[r2SCAN+SOC] Ti2NbPd9 (space group P4/mmm), neutral Pd vacancy (site 3 of 4), 48-atom cell: density of states within about 0.4 eV of the Fermi level = 1.028 states/eV per atom
[SOGGA] Cr₂Zr₃N₅ (space group C2/m, no. 12): density of states within about 0.4 eV of the Fermi level = 0.386 states/eV per atom, spin polarisation near the Fermi level = -6.05 %, largest spin moment on one atom = 2.300 μB
[r2SCAN meta-GGA] Ni₅Co₃Ru₂ (space group P3m1, no. 156), nickel-site platinum (Pt(Ni)) (site 4 of 5), x_Pt = 20%: density of states within about 0.4 eV of the Fermi level = 1.106 states/eV per atom, spin polarisation near the Fermi level = -37.38 %, largest spin moment on one atom = 2.078 μB
[DFT-LDA] Ag₅Au₅Ba₂ (space group Pmmm, no. 47), barium-site cesium (Cs(Ba)) (next to 12 Ag and 6 Au), on 1 of 4 sublattice sites: density of states within about 0.4 eV of the Fermi level = 0.355 states/eV per atom